First-principles data

PBE gives NiNbSi (space group F-43m) a lowest ω_opt(Γ) (< 0 if imaginary) of 251.0 cm^-1. PET-OMat-S (machine-learned potential) predicts that RuTi2TaSi4 (space group Pmmm) has a lowest ω_opt(Γ) (< 0 if imaginary) of -148.8 cm^-1. LDA predicts that PbCdTe2 (space group P3m1) has a lowest ω_opt(Γ) (< 0 if imaginary) of 14.63 cm^-1. PBEsol predicts that YLa3N (space group Pm-3m) (cell parameters taken from La3InN) has a lowest ω_opt(Γ) (< 0 if imaginary) of 72.05 cm^-1. PBEsol predicts that SiGe (space group Pmma) (under uniaxial strain of -1.6% in the [001] direction) has a lowest ω_opt(Γ) (< 0 if imaginary) of 91.18 cm^-1. PBE+D3 gives Zn3Bi2S2Cl8 (space group C2/m) a lowest ω_opt(Γ) (< 0 if imaginary) of -58.73 cm^-1. As measured, Sc2Si2O7 (thortveitite, C2/m) has a refractive index of 1.809 (single crystal, at 589 nm, greatest principal value). PBEsol gives scandium pyrosilicate (space group P2_1/m) a lowest ω_opt(Γ) (< 0 if imaginary) of 142.5 cm^-1, a ⟨ε∞⟩ of 3.783 and a n∞ (orientational average) of 1.945. PBEsol predicts that Al2Cu (space group P-3m1) (+1.5% uniaxial strain along [1-100]) has a lowest ω_opt(Γ) (< 0 if imaginary) of 159.7 cm^-1. MACE-MPA-0 (machine-learned potential) gives Ca2AuScO4 (space group P4/mmm) a lowest ω_opt(Γ) (< 0 if imaginary) of -155.2 cm^-1. PBE predicts that CuCdS2 (space group R3m) has a lowest ω_opt(Γ) (< 0 if imaginary) of 48.50 cm^-1. AM05 predicts that Al5AuS8 (space group F-43m) has a lowest ω_opt(Γ) (< 0 if imaginary) of 68.86 cm^-1. PBE predicts that AlInSb2 (space group R3m) (applied [11-20]–[0001] shear of +6.75%) has a lowest ω_opt(Γ) (< 0 if imaginary) of 38.35 cm^-1. Tersoff (force field) predicts that GeSi3 (space group Pmn2_1) (biaxially strained by -1.5% in the (001) plane) has a lowest ω_opt(Γ) (< 0 if imaginary) of 134.3 cm^-1. r²SCAN predicts that RuZrN2 (space group R-3m) (applied [0001]–[1-100] shear of +1.2%) has a lowest ω_opt(Γ) (< 0 if imaginary) of 89.34 cm^-1. Tersoff (force field) predicts that GeSi7 (space group P-43m) has a lowest ω_opt(Γ) (< 0 if imaginary) of 203.1 cm^-1. EAM (force field) gives PdCo5 (space group P-6m2) a lowest ω_opt(Γ) (< 0 if imaginary) of 58.80 cm^-1. Experimentally, KTa0.5Nb0.5O3 (alloy) has a refractive index of 2.275 (film, at 488 nm). LDA predicts that K2TaNbO6 (space group Fm-3m) (at 7.5 GPa) has a lowest ω_opt(Γ) (< 0 if imaginary) of 83.81 cm^-1, a ⟨ε∞⟩ of 5.869, a n∞ (orientational average) of 2.423 and a birefringence Δn (ne − no) of 0.000. SevenNet-0 (machine-learned potential) gives Hf3VC4 (space group Pm-3m) a lowest ω_opt(Γ) (< 0 if imaginary) of 114.5 cm^-1. PBEsol gives Al3Ga3As5Sb (space group P3m1) (biaxially strained by -1% in the (0001) plane) a lowest ω_opt(Γ) (< 0 if imaginary) of 35.82 cm^-1. PET-OMat-S (machine-learned potential) gives B32 GaLi a lowest ω_opt(Γ) (< 0 if imaginary) of 166.5 cm^-1. PBE gives MgAl2O4 (space group Imma) a lowest ω_opt(Γ) (< 0 if imaginary) of 222.1 cm^-1. PBE gives lithium aluminium chloride (space group P-42c) a lowest ω_opt(Γ) (< 0 if imaginary) of 40.16 cm^-1. PBEsol predicts that CrW3C2N2 (space group Fmm2) has a lowest ω_opt(Γ) (< 0 if imaginary) of 161.9 cm^-1. MACE-MPA-0 (machine-learned potential) gives a sheet of germanium(II) sulfide a lowest ω_opt(Γ) (< 0 if imaginary) of 82.73 cm^-1. MACE-MPA-0 (machine-learned potential) gives TaHfPb2O6 (space group Fm-3m) a lowest ω_opt(Γ) (< 0 if imaginary) of -91.19 cm^-1. PET-OMat-S (machine-learned potential) gives β-Sn2Hg3K2S8 a lowest ω_opt(Γ) (< 0 if imaginary) of 19.94 cm^-1. vdW-DF-C09 predicts that GaBP2 (space group R3m) has a lowest ω_opt(Γ) (< 0 if imaginary) of 121.0 cm^-1. r²SCAN gives Sn2CSi (space group P2_1/m) a lowest ω_opt(Γ) (< 0 if imaginary) of 63.57 cm^-1. PBE predicts that MoAl2 (space group I4/mmm) has a lowest ω_opt(Γ) (< 0 if imaginary) of 239.3 cm^-1. PBEsol gives zirconium titanate (space group C2/m) (biaxially strained by +1.5% in the (010) plane) a lowest ω_opt(Γ) (< 0 if imaginary) of 106.6 cm^-1. GFN1-xTB (tight binding) gives gallium mononitride (biaxially strained by -0.75% in the (0001) plane) a lowest ω_opt(Γ) (< 0 if imaginary) of 97.53 cm^-1. PET-OMat-S (machine-learned potential) gives Ga2CoRu (space group P4/mmm) a lowest ω_opt(Γ) (< 0 if imaginary) of 129.7 cm^-1.